formula & symmetry & system & theory & remark & result \\
\hline
Sn3GeSi2 & Cm & neutral antisite tin on the germanium sublattice, 36-atom host supercell, chemical potentials taken from the elemental phases & r2SCAN & - & formation energy E_f 0.07 eV \\
IrGe4 & P3_121 & - & rev-vdW-DF2 & - & density of states N(E) averaged over approximately EF ± 0.4 eV 0.243 states/eV per atom \\
ordered Hf0.5Ti0.5S2 & C2/m & free-standing 2D crystal, 1-layer slab & r2SCAN+rVV10 & - & EA 5.70 eV \\
RhPt3Sb8 & R-3 & - & PBEsol & - & density of states N(E) averaged over approximately EF ± 0.4 eV 0.374 states/eV per atom \\
antiperovskite Ca3SnO & Pm-3m & tin-site bismuth, dopant: Bi, 12.5% & PBEsol & doubtful & M_tot per cell 0.240 Bohr magnetons; largest single-site spin moment (m_max) 0.005 Bohr magnetons \\
SnGeTe2 & Pmc21 & sheet, 3 layers & HSE06 & - & calculated smallest valence-to-conduction band gap at the same k-point 0.684 eV \\
MoNi2Zn & P4/mmm & - & r2SCAN+rVV10 & - & density of states N(E) averaged over approximately EF ± 0.2 eV 0.690 states/eV per atom; mean carrier speed at the Fermi energy 3.670 10⁵ m/s \\
NaZr2AsTe2 & R-3m & - & PET-OMat-S (machine-learned potential) & - & c44 28.55 GPa; Poisson's ratio from the Hill-averaged bulk and shear moduli 0.269; vL (polycrystal) 4.026 km/s; transverse wave speed cT in a polycrystalline solid 2.264 km/s; elastic Debye temperature θD 254.6 K \\
InGa2Te2Se & Cm & sheet, 1 layer & TASK & - & EA 3.09 eV \\
YbAuIn2 & Cmcm & (001) face, film 15.0 angstroms in thickness & PBEsol & doubtful & density of states N(E) averaged over approximately EF ± 0.2 eV 1.619 states/eV per atom \\
Fe4Pt2Pd3 & C2/m & (100) face, film 4.0 angstroms in thickness & r2SCAN & - & specific surface energy 2.05 J m-2 \\
ordered Sn0.125Ge0.875Se & Cm & - & LDA & doubtful & electron effective mass 0.23 m₀ \\
SrAu2SiSe4 & I222 & (100) face, film 13.1 angstroms in thickness & SCAN+rVV10 & - & EA 3.69 eV \\
ordered Ga0.25Al0.75Sb & Cc & aluminum-site cadmium (site 1 of 3), 1/12 substitution & LDA & - & energy of substitution 0.85 eV \\
Rb2Sb2SSe3 & P1 & selenium-site bromine (site 2 of 3), 1/12 substitution & r2SCAN+D3(BJ) & - & calculated largest spacing between adjacent energy levels near the Fermi level 0.960 eV; calculated energy gap between occupied and unoccupied states 0.960 eV \\
Zr3RhN & Cmcm & - & PET-MAD-S 1.6 (machine-learned potential) & - & lowest zone-center optical phonon frequency (negative if imaginary) 72.99 cm⁻¹ \\
SrB4O7 & Pmn2_1 & boron-site germanium (site 2 of 2), 1/16 substitution & PBEsol & doubtful: the cell isn't fully relaxed & energy of substitution 5.69 eV \\
Al4GaN3As2 & P1 & - & PET-MAD-S 1.6 (machine-learned potential) & - & incompressibility 132 GPa \\
Ti3Pd4In2 & P-3m1 & (0001) surface, 8.5 Å film & PBEsol+SOC & doubtful & net magnetization 0.00 μB per atom \\
Ba6Sr2Pd & Fm-3m & - & SevenNet-l3i5 (machine-learned potential) & - & volume per atom 60.1 Å³ per atom \\
hexagonal MgB2 & - & magnesium-site silver, 1/24 substitution & PBEsol & - & density of states N(E) averaged over approximately EF ± 0.4 eV 0.220 states/eV per atom \\
Cs2HfCl5I & I4mm & - & vdW-DF-cx & - & volume per atom 33.5 Å³ per atom \\
Ti3TaN & Pm-3m & neutral nitrogen vacancy defect, 40 atoms per supercell & HSE06 & - & density of states N(E) averaged over approximately EF ± 0.4 eV 0.479 states/eV per atom \\
Ni2SnSb & Pmmn & antimony-site aluminum, 1/8 substitution & PBEsol+DMFT & - & largest screened d-shell local moment in the paramagnetic phase 0.057 Bohr magnetons; largest instantaneous d-shell magnetic moment 0.966 Bohr magnetons \\